Simulation summary

We ran r²SCAN+rVV10 on Ge2BiSbTe5 (R3m, #160) (remark: without LO-TO splitting) and found that its highest Γ-point phonon frequency is 187 1/cm. We ran rVV10 on HfPbSe3Te (P3m1, #156) (remark: without LO-TO splitting) and found that its highest Γ-point phonon frequency is 181 1/cm. We ran PET-OMat-S (machine-learned potential) on Fe7CoN2 (I4/mmm, #139) (remark: without LO-TO splitting) and found that its highest Γ-point phonon frequency is 650 1/cm. We ran r²SCAN on KCuO (Cmcm) (remark: without LO-TO splitting) and found that its highest Γ-point phonon frequency is 628 1/cm. When KScMnCl6 (P312) is calculated with r²SCAN (remark: without LO-TO splitting), the highest Γ-point phonon frequency is 314 1/cm. When Pb4SiGe3 (R3m) is calculated with PBEsol (remark: without LO-TO splitting), the highest Γ-point phonon frequency is 379 1/cm. We ran SevenNet-l3i5+D3(BJ) (machine-learned potential) on BaSbAsO6 (P312, #149) (at 16 GPa) (remark: without LO-TO splitting) and found that its highest Γ-point phonon frequency is 761 1/cm. When Hf2S3Se (Pm) is calculated with rVV10 (remark: without LO-TO splitting), the highest Γ-point phonon frequency is 311 1/cm. We ran PBEsol on Li2Ca2PAs (P-6m2, #187) (remark: without LO-TO splitting) and found that its highest Γ-point phonon frequency is 458 1/cm. We ran Stillinger-Weber (force field) on Cd4Zn3S5Te2 (R3m, #160) (at 1.5 GPa) (remark: without LO-TO splitting) and found that its highest Γ-point phonon frequency is 443 1/cm. When BaAuZn2Ga (I4mm, #107) is calculated with PBEsol (remark: without LO-TO splitting), the highest Γ-point phonon frequency is 181 1/cm. When TiCo2Sn (Fm-3m) (on the lattice of HfCo2Sn) is calculated with MACE-MPA-0 (machine-learned potential) (remark: without LO-TO splitting), the highest Γ-point phonon frequency is 193 1/cm. When L12 PtPd3 is calculated with r²SCAN (remark: without LO-TO splitting), the highest Γ-point phonon frequency is 216 1/cm. We ran PBEsol on MgZnO2 (I41/amd, #141) (-1.6% uniaxial strain along [001]) (remark: without LO-TO splitting) and found that its highest Γ-point phonon frequency is 523 1/cm. We ran rVV10 on ZrSn2S3Se3 (P3m1, #156) (+0.75% uniaxial strain along [11-20]) (remark: without LO-TO splitting) and found that its highest Γ-point phonon frequency is 304 1/cm. When YZn2Ga2 (I4/mmm, #139) (at 1.5 GPa) is calculated with r²SCAN (remark: without LO-TO splitting), the highest Γ-point phonon frequency is 264 1/cm.